DFT results

When Pt5Cu7 intermetallic (C222, No. 21) is calculated with r2SCAN meta-GGA, the states at the Fermi level per eV per atom of its element (Pt 5d) is 0.44 and the states at the Fermi level per eV per atom of its element (Cu 3d) is 0.10.
When K3Na2P3Si (Cmce, No. 64) is calculated with r²SCAN+rVV10, the energy above hull is 0.0 meV/atom, the cohesive energy is 2.84 eV/atom and the density is 2.08 g/cm³.
We ran r2SCAN meta-GGA on Mg5Pd6Ga (Immm) and found that its interband ε2 (3 eV) is 6.0 and its interband ε2 (5 eV) is 4.9.
When In4Sn2Bi intermetallic (R-3m, No. 166) is calculated with r2SCAN meta-GGA, the interband ε2 (3 eV) is 7.5 and the interband ε2 (5 eV) is 1.5.
When the rubidium nickel plutonium sulfide RbNiPuS3 (Cmcm, No. 63) is calculated with r2SCAN meta-GGA, the band centre from the valence band top (filled shells, Pu 5f) is -1.37 eV, the electrons per atom (filled shells, S 3p) is 4.6 and the band centre from the valence band top (filled shells, S 3p) is -3.22 eV.
When the strontium nickel silicide SrNi5Si3 (Cmcm, No. 63) is calculated with r2SCAN meta-GGA, the volume is 14.0 Å³/atom.
We ran r2SCAN meta-GGA on Y4MgZn2Al intermetallic (R-3m, No. 166) and found that its mean interband ε2 from 800 to 2500 nm is 14.
When the rubidium lanthanum hafnium sulfide Rb3La3HfS8 (R-3m, No. 166) is calculated with r²SCAN+rVV10, the cohesive energy with spin-orbit coupling is 5.15 eV/atom.
We ran r2SCAN meta-GGA on BaMg2CoGa (P4/mmm) and found that its states at the Fermi level is 0.30 per eV per atom.
We ran r²SCAN+U on the radium actinium manganese oxide Ra4AcMn3O12 (R-3m, No. 166) and found that its field gradient Vzz (Ac) is -35.4 ×10²¹ V/m² and its field gradient's asymmetry (Ac) is 0.00.
When SrMoF6 (R-3) is calculated with r²SCAN+U shifted to the HSE06 gap, the refractive index at 589 nm (across c) is 1.51 and the refractive index at 589 nm (along c) is 1.54.
When Pd2PtSi (Fmmm) is calculated with r2SCAN meta-GGA, the resistivity times mean free path along worst axis is 39.3 ×10⁻¹⁶ Ω m².
We ran r2SCAN meta-GGA on LaCoGa2 intermetallic (Cmcm, No. 63) and found that its states at the Fermi level is 0.58 per eV per atom.
When the radium molybdenum fluoride Ra2MoF8 (C2/m, No. 12) is calculated with r²SCAN+U, the mean Bader charge (Ra) is 1.78 e, the mean Bader charge (Mo) is 2.64 e and the mean Bader charge (F) is -0.78 e.
We ran r2SCAN meta-GGA on the barium strontium gallium silicide BaSr2Ga2Si2 (Immm, No. 71) and found that its formation energy is -0.57 eV/atom.
When Bi3GaO11Sb2 (Pc, No. 7) is calculated with r²SCAN shifted to the HSE06 gap, the refractive index at long wavelengths is 2.20, the electronic permittivity is 4.86, the refractive index at 589 nm is 2.27, the birefringence at long wavelengths is 0.008, the birefringence at 589 nm is 0.010 and the Abbe number is 27.